DFT results

[DFT (PBEsol)] oxygen vacancy in a stack of a-HfO₂ between two TiN(001) electrodes, interface #1, 2.0 Å from the electrode's outermost atomic layer, first shell of 2 Hf and 1 Ti, 8.6×10¹³/cm² (remark: one site in one model): number of Bader electrons that the electrode gains from the defect = 0.54